DFT results

When BGe₂Ir₃Sc₃ [P6̄2m] is calculated with DFT-r2SCAN, the mean Bader charge (Sc) is 1.61 e, the mean Bader charge (Ir) is -1.00 e, the mean Bader charge (Ge) is -0.86 e and the mean Bader charge (B) is -0.12 e. We ran DFT-r2SCAN on As₃CaNi₄ [P4/mmm] and found that its width of hyperbolic range is 0.00 eV and its mean interband ε2 from 800 to 2500 nm is 26. When B₃CrO₉Sr₃ [R3̄] is calculated with r2SCAN+U, the field gradient Vzz (Sr) is -5.53 ×10²¹ V/m², the field gradient's asymmetry (Sr) is 0.23, the quadrupole coupling size (Sr) is 40.8 MHz, the highest NQR line (Sr) is 6.77 MHz, the field gradient Vzz (B) is 2.75 ×10²¹ V/m² and the field gradient's asymmetry (B) is 0.16. When Ca2Zn6Sn3 [P-62m] is calculated with DFT-r2SCAN, the field gradient Vzz (Ca) is -0.24 ×10²¹ V/m², the field gradient's asymmetry (Ca) is 0.00, the quadrupole coupling size (Ca) is 0.237 MHz, the highest NQR line (Ca) is 0.051 MHz, the field gradient Vzz (Sn) is -6.02 ×10²¹ V/m² and the field gradient's asymmetry (Sn) is 0.75. We ran DFT-r2SCAN on Mg2Ag8Ga [C2/m] and found that its volume is 17 Å³/atom. When C₁₀H₂₂MgO₂ [C2/c] is calculated with r2SCAN+rVV10, the elastic constant (C46) is -1.7 GPa. When ErNa₃O₈V₂ [P2₁/c] is calculated with DFT-r2SCAN, the mean Bader charge (Na) is 0.89 e, the mean Bader charge (Er) is 2.26 e, the mean Bader charge (V) is 2.25 e and the mean Bader charge (O) is -1.18 e. We ran DFT-r2SCAN on IrLa₂PtZn₄ [Amm2] and found that its states at Fermi level with spin-orbit coupling is 0.45 per eV per atom and its cohesive energy with spin-orbit coupling is 3.79 eV/atom.